Computed values

clean AlSb(110), neutral Ga atom on Al's site, 1.61 nm² cell
functional: r2SCAN+rVV10
mean Ga–host bond length ⟨d⟩ at a site in the outermost atomic layer: 2.63 angstrom
mean Ga–host bond length d_avg at a site in the second atomic layer: 2.67 angstrom
average bond distance ⟨r⟩ to the surrounding host atoms for Ga in the third atomic plane: 2.66 angstrom
mean Ga-host bond length, fourth atomic layer: 2.66 angstrom
mean distance from gallium in the sixth atomic layer to its bonded host neighbours: 2.66 angstrom